| Crystal | System | Method | Remark | non-dissociative adsorption energy (negative if bound) [eV] |
|---|---|---|---|---|
| amorphous Al$_{2}$O$_{3}$ with 7.2 OH/nm² | bis(tert-butylimido)bis(dimethylamido)molybdenum adsorbed on a full inhibitor layer of bis(dimethylamino)dimethylsilane (bound by SiMe2(NMe2)2 + H* → SiC4H12N* + C2H7N; 1.8 per nm²), cell footprint 1.11 nm² | ωB97M-V//r2SCAN+rVV10 | not checked against measurements; crowded by its periodic images; one patch of a glass that a learned potential made; the slab has a lower form | -0.83 |
| bare Ru(0001) | tricarbonyl(trimethylenemethane)ruthenium adsorbed on a full inhibitor layer of hexanethiol (bound by HexSH → C6H13S* + ½ H2; 5.7 per nm²), 1.57 nm² cell | optB88-vdW//r2SCAN+rVV10 | not checked against measurements | -0.41 |
| bare (110) face of tungsten | HfCl4 adsorbed on a full inhibitor layer of methanethiol (bound by MeSH → CH3S* + ½ H2; 8.1 per nm²), cell footprint 1.48 nm² | optB88-vdW//r2SCAN+rVV10 | not checked against measurements | -0.56 |
| amorphous HfO$_{2}$ with 6.7 OH/nm² | H2 adsorbed on a full inhibitor layer of acetylacetone (enol) (bound by Hacac + OH* → C5H7O2* + H2O; 3.3 per nm²), cell footprint 1.19 nm² | HSE06-D3(BJ)//r2SCAN+rVV10 | r2SCAN+rVV10 missed its lab check on layers' densities and losses; one patch of a glass that a learned potential made | -0.16 |